Formula; Space group; System; Functional; Computed minimum vertical band gap [eV]
WMo₂S₆; No. 8; 2D slab, 4-layer; HSE06@PBE; 1.443
MgCdSe₂; No. 156; (11-20) surface plane, thickness t = 6.5 Å; PBE+D3; 2.176